Simulation summary

Crystal & Symmetry & Case & Theory & Remark & Result & experiment \\
\hline
In2SeS & Pm & -3% uniaxial strain along [100] & PBE+D3(BJ) & doubtful & static dielectric constant ε$_0$ 10.4 & - \\
monoclinic Cd$_7$MgSe$_3$Te$_5$ & Cm & - & GGA-PBE & - & m$_h$* (harmonic average over directions) 0.195 m₀ & - \\
hexagonal NbBaS$_3$ & P6$_3$/mmc & - & GGA-PBEsol & - & ΔE$_f$ -1.57 eV per atom & - \\
InP & - & - & HSE06@PBE & - & computed bandgap 1.38 eV & band gap 1.34 eV (zincblende, 300 K, direct) \\